{"formula": "Yb2(CN2)3", "sg": "R-3c, no. 167", "xc": "r2SCAN", "average electron effective mass [m0]": 28.00}
{"formula": "PaWO4", "sg": "I-4m2, no. 119", "xc": "r2SCAN+U", "nearest-neighbour W–O distance [Å]": 2.12, "nearest-neighbour Pa–O distance [Å]": 2.18}
{"formula": "Ce3WO6Cl3", "sg": "P63/m, no. 176", "xc": "r2SCAN+U", "ΔEf [eV per atom]": -3.2}
{"formula": "NiMnAsO6", "sg": "P-31c, no. 163", "xc": "r2SCAN+U", "remark": "metallic, and in good metals electrons carry most of the heat", "Pugh ratio (K/G)": 1.92, "longitudinal acoustic velocity [km s⁻¹]": 7.30, "sound velocity vT (shear mode) [km s⁻¹]": 4.05, "vm [km s⁻¹]": 4.51, "Debye temperature (ΘD) [K]": 631, "minimum lattice contribution to the thermal conductivity [W/m·K]": 1.9}